With HISS+SOC, we obtain for Au1 Cl3 Cs1 K3 in Pm3̄m ((111) in-plane biaxial strain of -1.5%) a theoretical band-gap energy of 4.37 eV.
With LC-ωPBE, we obtain for As2 Ba1 Cd1 Sr1 in Cmc2₁ a theoretical band-gap energy of 5.48 eV.
With LDA, we obtain for Al4 Y1 Zr5 in P4/mmm a theoretical band-gap energy of 0.00 eV.
With DD-PBE0, we obtain for Ag6 As1 P1 S8 in Pm a theoretical band-gap energy of 1.78 eV.
With B3PW91, we obtain for Cs1 K1 O4 Sb2 in C2 a theoretical band-gap energy of 3.65 eV.
As measured, unstrained CdTe (zinc blende, F-43m) has a band gap of 1.5 eV. With HSE06, we obtain for zinc-blende cadmium(II) telluride ((110) in-plane biaxial strain of -2%) a theoretical band-gap energy of 1.49 eV.
With vdW-DF-C09, we obtain for CsLaSe2 in R-3m a theoretical band-gap energy of 2.08 eV.
Calculations on K1 Mg1 Sb1 in P4/nmm with HSE12 yield a theoretical band-gap energy of 2.08 eV.